crystal & symmetry & case & method & remark & result \\
\hline
chalcopyrite ZnGeP$_{2}$ & I$\bar{4}$2d & W replacing Ge, substitution level 1/10 & SG4 & - & ΔE$_{sub}$ 2.11 eV \\
rhombohedral AgAl & R$\bar{3}$m & Ga replacing Al (next to 3 Ag and 9 Al), substitution level 1/16 & hybrid DFT (HSE06) & - & mean density of states in a window of roughly ±0.4 eV centred on E$_{F}$ 0.233 states/eV per atom \\
monoclinic Ge$_{5}$Si$_{2}$C & Pm & - & GFN1-xTB (tight binding) & - & mean density of states in a window of roughly ±0.4 eV centred on E$_{F}$ 0.161 states/eV per atom \\
tetragonal Zr$_{4}$AuIn$_{3}$ & P4/mmm & Ta replacing Zr (next to 8 In and 4 Zr), substitution level 1/16 & PET-MAD-S 1.6 (machine-learned potential) & - & ΔE$_{sub}$ 1.34 eV \\
Zr2FeIn & P4/mmm & - & DFT (PBEsol) & - & incompressibility 114 GPa \\
cubic Ba$_{2}$Sr$_{6}$Au & Fm$\bar{3}$m & - & hybrid DFT (HSE06) & - & mean density of states in a window of roughly ±0.4 eV centred on E$_{F}$ 0.968 states/eV per atom \\
orthorhombic Fe$_{5}$Ir$_{7}$ & Cmmm & - & DFT (PBEsol) & not the ground state & mean density of states in a window of roughly ±0.4 eV centred on E$_{F}$ 1.233 states/eV per atom; spin polarisation of the electronic states near the Fermi level 2.61 %; VRH shear modulus G 171.2 GPa; polycrystalline Young's modulus (Hill) 426.4 GPa; maximum site-projected spin moment 2.010 μ_B; Poisson's ratio from the Hill-averaged bulk and shear moduli 0.245 \\
hexagonal RbNiBr$_{3}$ & P6$_{3}$/mmc & neutral interstitial F, cell size N$_{atoms}$ = 30 & DFT (r2SCAN) & not the ground state & total spin moment m$_{s}$ of the cell 11 μ_B; maximum site-projected spin moment 1.531 μ_B \\